Calculated properties

| formula | space group | theory | remark | result |
|---|---|---|---|---|
| MnRu3 | P4/mmm, tetragonal | rSCAN | doubtful | density of states within about 0.2 eV of the Fermi energy 1.228 states/eV per atom; Fermi velocity averaged over the Fermi surface 4.528 10⁵ m/s |
| Pb2ZrNbO6 | P4mm | PBEsol | - | density of states within about 0.2 eV of the Fermi energy 0.278 states/eV per atom; ΔE (vs. Fm-3m phase) -3.43 meV per atom |